compound	symmetry	theory	remark	highest zone-center phonon [cm-1]
AcRbTe2	No. 194	PBEsol	without LO-TO splitting	134